Simulation summary

| Compound | Symmetry | Method | Remark | mh* (harmonic average over directions) [m_e] |
|---|---|---|---|---|
| AlCsO₂ | No. 227 | GGA-PBE | doubtful | 1.674 |